W2SeS3, sheet by PBEsol (remark: doubtful) → E_vac − E_VBM 5.27 eV
InGa₃TeSe₃ [#156], [1-100], [11-20] shear strain component = +3.6% by MACE-MPA-0+D3(BJ) (machine-learned potential) → lowest zone-centre optic mode frequency (negative when imaginary) 20.12 cm-1
MgW [#65], -0.75% isotropic strain within the (001) plane by PET-OMAD-S (machine-learned potential) → energy difference ΔE with respect to the unstrained lattice 2.635 meV per atom, mean in-plane stress (negative in compression) -3.370 GPa
delta-molybdenum mononitride [#186], -2% isotropic strain within the (0001) plane by LDA → electronic density of states near the Fermi level (within about 0.4 eV) 0.416 states/eV per atom, mean in-plane stress (negative in compression) -14.55 GPa
IrCu [#65] by r²SCAN+rVV10 → electronic density of states near the Fermi level (within about 0.2 eV) 1.030 states/eV per atom, average Fermi velocity 3.945 10⁵ m/s
Zr₂Mo₂C₃Si [#186], uniaxial strain ∥ [1-100]: +0.75% by r2SCAN → average volume per atom 12.9 Å³ per atom
La₂YLuO₆ [#156], P3m1 ordered phase, 30% dissimilar pairs by SevenNet-0 (machine-learned potential) → average volume per atom 14.9 Å³ per atom
silicon dioxide (SiO₂) [#1], -1% isotropic strain within the (001) plane by PBEsol → longest O bond length in the first coordination shell 1.644 Å, strain perpendicular to the (001) plane 0.959 %